Simulation summary

| Crystal | Space group | System | Functional | Remark | Result |
|---|---|---|---|---|---|
| Co2Cu9Sb | P-3m1 | - | GGA-PBEsol | not the ground state | DOS spin polarization near EF -51.35 %; maximum site-projected spin moment 1.081 Bohr magnetons |
| GeTiTe3 | R-3 | - | r2SCAN+D3(BJ) | doubtful | DOS spin polarization near EF 64.37 % |
| VHf2Ba3O9 | P-3m1 | neutral Hf self-interstitial (Hf_i), 30 atoms/cell | r²SCAN | - | DOS spin polarization near EF 61.63 %; M_tot per cell 4.013 Bohr magnetons; maximum site-projected spin moment 1.671 Bohr magnetons |
| Al12Cr | - | (001)-cut slab, thickness ≈ 8 Å, Zn substituted for the outermost Al | HSE | doubtful | DOS spin polarization near EF 5.07 % |
| Fe4ZnMnO8 | F-43m | - | r²SCAN | - | DOS spin polarization near EF 40.00 %; maximum site-projected spin moment 4.212 Bohr magnetons |
| CoRh | I41/amd | (110) face, 5.1 Å thick film | HSE | doubtful | DOS spin polarization near EF -29.82 % |
| RuPd5Pt3 | Imm2 | - | GGA-PBEsol | - | DOS spin polarization near EF 0.22 % |
| PdRh2 | I4/mmm | Ni incorporated on the Rh sublattice (NiRh), on 1 of 18 sublattice sites | r²SCAN | - | DOS spin polarization near EF 5.27 %; M_tot per cell 12.39 Bohr magnetons; maximum site-projected spin moment 1.121 Bohr magnetons |
| IrFe7 | I4/mmm | (100) face, 8.0 Å thick film | r2SCAN+rVV10 | doubtful | DOS spin polarization near EF -70.53 % |
| Co2La | Fd-3m | - | GGA-PBEsol | doubtful | DOS spin polarization near EF -17.97 % |
| Cu3Pt4Cr | C2/m | Ni incorporated on the Cu sublattice (NiCu) (next to 4 Cr and 8 Pt), on 1 of 12 sublattice sites | GGA-PBEsol | doubtful: the average over energy may be far from the value at the Fermi level itself, and can even change the other way | DOS spin polarization near EF 27.02 % |
| Au3Pd13 | Amm2 | Ni incorporated on the Pd sublattice (NiPd) (site 1 of 7), on 1 of 26 sublattice sites | GGA-PBEsol | doubtful | DOS spin polarization near EF -17.38 %; M_tot per cell 6.926 Bohr magnetons |